bare ruthenium(0001), reaction [C2H3O2]* + HfCpCl3 → Cl* + [C2H3O2]Hf(C5H5)Cl2* (HfCpCl3 = trichloro(cyclopentadienyl)hafnium) at a full inhibitor layer of acetic acid (bound by AcOH → C2H3O2* + ½ H2; 7.6 per nm²), less one molecule per cell,, 1.57 nm² cell; r2SCAN+rVV10; Bader charge on the reacting Ru atom in the transition state: 0.12 e; Bader charge on the reacting O atom in the transition state: -1.28 e; Bader charge on the reacting Hf atom in the transition state: 2.41 e; Bader charge on the reacting Cl atom in the transition state: -0.64 e
bare platinum(111), reaction RuCp2 → Ru(C5H5)* + C5H5* (RuCp2 = bis(cyclopentadienyl)ruthenium), 1.07 nm² cell; r2SCAN+rVV10 (remark: its electronic state is in doubt); Bader charge on the reacting Ru atom in the transition state: 0.66 e
amorphous SiO2 surface with OH groups at a density of 4.1 nm⁻², following the adsorption step Ru(PhEt)(Et-chd) + O-H* → O-Ru(PhEt)(Et-chd·H)*, reaction Ru(PhEt)(Et-chd·H)* + H2 → RuH(PhEt)* + Et-chd·H2, 1.45 nm² cell; r2SCAN+rVV10 (remark: one patch of a glass that a learned potential made; the precursor's own reaction is doubtful; the slab has a lower form); Bader charge on the reacting Ru atom in the transition state: 0.85 e; Bader charge on the reacting C atom in the transition state: -0.15 e
bare tungsten(110), reaction Ru(dmbd)(CO)3 → Ru(dmbd)(CO)2* + CO* (Ru(dmbd)(CO)3 = tricarbonyl(2,3-dimethylbutadiene)ruthenium), 1.13 nm² cell; r2SCAN+rVV10; Bader charge on the reacting Ru atom in the transition state: 0.60 e; Bader charge on the reacting C atom in the transition state: 0.25 e
bare molybdenum(110), reaction Ru(tmm)(CO)3 → Ru(tmm)(CO)2* + CO* (Ru(tmm)(CO)3 = tricarbonyl(trimethylenemethane)ruthenium) at a full inhibitor layer of acetylacetone (enol) (bound by Hacac → C5H7O2* + ½ H2; 3.3 per nm²), less one molecule per cell,, 1.54 nm² cell; r2SCAN+rVV10; Bader charge on the reacting Ru atom in the transition state: 0.70 e; Bader charge on the reacting C atom in the transition state: 0.45 e